A Li-on-Hf substitution in baddeleyite-type HfO₂ (charge -2, spin 1/2, about C1 symmetry, nucleus: Hf with 7 O at 2.04 to 2.22 Å, 2.21 Å from the atom with the most spin) was studied in DFT-HSE06 (remark: this charge is never the stable one; the isotropic part lacks core polarization), where its principal ¹⁷⁷Hf hyperfine value (smallest in size) equals -16.6 MHz, its principal ¹⁷⁷Hf hyperfine value (middle in size) equals -17.3 MHz and its principal ¹⁷⁷Hf hyperfine value (largest in size) equals -19.2 MHz.
An oxygen divacancy in zircon-type HfSiO₄ (charge -3, spin 1/2, about C1 symmetry, nucleus: Hf with 6 O at 2.11 to 2.68 Å and 1 Hf at 3.06 Å, 3.06 Å from the atom with the most spin) was studied in DFT-HSE06 (remark: hardly checked against measurements for such a metal; the orbital term is left out, and may be large; the isotropic part lacks core polarization), where its principal ¹⁷⁷Hf hyperfine value (smallest in size) equals 89.9 MHz, its principal ¹⁷⁷Hf hyperfine value (middle in size) equals 93.0 MHz and its principal ¹⁷⁷Hf hyperfine value (largest in size) equals 117 MHz.
Within DFT-HSE06, a C-on-O substitution in HfZrO₄ (Pc, monoclinic) (polar orthorhombic phase, Hf and Zr in alternate (001) planes, charge +3, spin 1/2, on the O site with 2 Hf and 2 Zr at a mean 2.19 Å, about C1 symmetry, nucleus: Hf with 6 O at 2.03 to 2.29 Å and 1 C at 2.26 Å, 2.26 Å from the atom with the most spin) (remark: the isotropic part lacks core polarization) is found to have a principal ¹⁷⁷Hf hyperfine value (smallest in size) of 29.5 MHz, a principal ¹⁷⁷Hf hyperfine value (middle in size) of 32.1 MHz and a principal ¹⁷⁷Hf hyperfine value (largest in size) of 63.0 MHz.